Simulation summary

| Compound | Space group | System | Theory | Remark | Hydrogen adsorption energy ΔE_ads per adatom (referenced to ½ H₂, negative if favorable, without zero-point correction) [eV] |
|---|---|---|---|---|---|
| Co | P63/mmc | free-standing 0.79 nm thick (0001) film, 4 atomic layers, with 9.6 H atoms/nm² adsorbed in an ordered layer on the top face | r²SCAN on rescaled PBEsol geometries | not checked against measurements | -0.51 |